Simulation summary

Task: estimate the HSE06@PBE result for the (100) surface of ZrO2 (P42/nmc) (10.8 Å film).
Answer: calculated minimum direct band gap 5.520 eV
Experimentally, ZrO2 (tetragonal, P42/nmc) has a smallest direct gap of 5.87 eV (film, nanostructure, 5 nm layers in Al2O3 nanolaminate, Al2O3 absorption subtracted, optical transmission and reflection).

Q: What does DFT-LDA give for a neutral vacancy on the W sublattice (VW) in W2MoSi6 (C222, no. 21) (36-atom supercell, referenced to the pure elements) (remark: doubtful: it includes the strain energy of another functional's geometry)?
A: The E_form is 2.50 eV.